[DFT-r2SCAN] B3Co3Pd4 (space group P6_3mc): magnetic moment per atom = 0.44 Bohr magnetons per atom
[r²SCAN+rVV10] VPdCuP2 (space group Pnma): ρ = 6.95 g/cc, energy relative to competing phases = 33 meV per atom, atomization energy per atom = 4.66 eV per atom, DOS at the Fermi level = 0.47 per eV per atom
[DFT-PBEsol] Co2TaZr (space group Cmcm), (010)-oriented surface: γ_surf = 1.77 J/m2
[DFT-r2SCAN] Ta2Mo2C3 (space group R-3m): formation energy = -0.45 eV per atom
[DFT-r2SCAN] Ag3O4V (space group Pmn2_1): ε_elec from r2SCAN = 5.35
[DFT-r2SCAN] CaNb4Pd2 (space group I4/mmm): formation energy = -0.24 eV per atom
[DFT-r2SCAN] Cu2GeSe2Te (space group Imm2): formation energy = -0.23 eV per atom
[r²SCAN+rVV10] Mg5CrAs4 (space group P-3m1): atomic volume = 20.6 Å3/atom
[PET-OMat, harmonic, on a structure that the potential relaxed and DFT didn't] LaHfFe2 (space group P2/m): lowest Γ-point optical phonon frequency from a machine-learned potential (negative if imaginary) = 10 1/cm, MLIP highest zone-center phonon frequency without the non-analytical correction = 333 1/cm, lowest vibrational wavenumber among modes that double the unit cell (machine-learned force field, negative when imaginary) = 4 1/cm, largest imaginary phonon frequency from a machine-learning potential (given as negative, 0 if none) = 0 1/cm, phonon ω_max (MLIP) = 333 1/cm, average phonon frequency from a machine-learning interatomic potential = 142 1/cm
[r²SCAN+U] Fe2Mo2O10Zn (space group P3m1): formation energy = -1.71 eV per atom
[DFT-HSE06] perovskite KNiF3 (space group Pm-3m): atomic volume = 13.1 Å3/atom
[DFT-r2SCAN] B2Fe3Mn (space group Fdd2): formation energy = -0.23 eV per atom
[DFT-r2SCAN] IrMn4Pd3 (space group I4mm): bulk elastic modulus = 142 GPa
[DFT-r2SCAN] CaIr3 (space group P-3m1): atomic volume = 17.2 Å3/atom
[DFT-PBEsol] Be2Nb2O7 (space group P-1), (103)-oriented surface: γ_surf = 0.83 J/m2
[anisotropic Eliashberg theory in r²SCAN] C2NiTh2 (space group I4/mmm): superconducting transition temperature from anisotropic Eliashberg theory with the r2SCAN functional = 0.0 K
[r²SCAN+rVV10] Pd2O(SO4) (space group P-1): atomic volume = 14.2 Å3/atom
[r²SCAN+U] BInMnO5 (space group P3): calculated smallest direct gap = 1.09 eV
[DFT (HSE06)] Fe2O4V (space group Imma), start: HSE06: HSE06 generalized Kohn–Sham gap underlying the G₀W₀ calculation = 1.49 eV
[DFT-r2SCAN] Cs3SrPtBi (space group Pmn21): bulk elastic modulus = 15 GPa
[DFT-r2SCAN] Ni2O7Tl2 (space group Fd-3m): ρ = 9.04 g/cc, energy relative to competing phases = -12 meV per atom, atomization energy per atom = 3.89 eV per atom
[DFT-r2SCAN] OSnSr (space group P4/nmm): formation energy = -1.50 eV per atom
[r²SCAN+DMFT at 600 K with a fixed double counting, paramagnetic] Ni2Pd3 (space group P4/mmm): paramagnetic DMFT band gap = 0.0 eV, largest instantaneous local magnetic moment along one axis from DMFT = 1.06 μ_B, largest persistent on-site moment along one axis in the paramagnetic DMFT solution = 0.63 μ_B
[DFT-r2SCAN] AlAu2Sc (space group Fm-3m): bulk elastic modulus = 129 GPa